Calculated properties

DFT (LDA) predicts that a sheet of AgSbBr4 (P2/m) (1 layer) has an ionisation energy of 6.2 eV. PW91 predicts that alpha-quartz germanium dioxide (0001) (P3_121) (7.7 Å film) has a surface energy per unit area of 0.9 J m-2. PET-MAD-S 1.6 (machine-learned potential) predicts that a neutral Se-on-Te antisite (site 3 of 8) in a sheet of Bi5SbSeTe8 (30-atom cell, from the pure elements) has a formation energy of -0.3 eV. DFT-r2SCAN gives NbWHf2O8 (Pm) (remark: doubtful) a ΔEf of -3.0 eV atom⁻¹.